Computed values

crystal & space group & case & expt. & functional & remark & result \\
\hline
Ti$_{2}$N$_{2}$O & Cmc2$_{1}$ & - & - & r²SCAN & - & average volume per atom 16.4 Å3/atom \\
HgAg3 & Pm-3m & - & - & GGA-PBE & doubtful: it includes the strain energy of another functional's geometry & formation energy 0.10 eV per atom \\
ScAl$_{2}$B$_{5}$N$_{8}$ & Cm & - & - & r²SCAN & - & hole conductivity effective mass (directional harmonic mean) 2.415 m0 \\
WMo2VS8 & Cm & - & - & PBE+D3(BJ) & - & average volume per atom 17.0 Å3/atom \\
Pt$_{3}$TeSe$_{5}$ & P31m & point defect Fe$_{Pt}$, 1 of 9 replaced & - & rev-vdW-DF2 & - & substitutional energy 0.34 eV \\
In$_{2}$PBr (100) & Pmn2$_{1}$ & 6.2 Å thick film & - & GGA-PBEsol & - & surface energy γ 0.40 J m-2 \\
cadmium(II) telluride (CdTe) & - & (110) slab, 11.5 Å thick film & bulk CdTe (sphalerite, F-43m): band gap = 1.5 eV (at Γ) & HSE06@PBE & - & theoretical smallest valence-to-conduction band gap at the same k-point 2.024 eV \\
Fe$_{2}$Co intermetallic & Cmme & (110) slab, 3.5 Å thick film & - & GGA-PBE & - & mean nearest-neighbour distance 2.305 Å; film thickness (nucleus to nucleus) 2.185 Å; shortest interatomic distance 2.160 Å \\